* Mg18Ni8ZnGaSb8Te12 (Pm, no. 6): r2SCAN+rVV10 heat of formation -0.67 eV per atom
* Mg24IrN15 (R-3, no. 148), (11-20) face: r2SCAN surface energy per unit area 1.32 J/m^2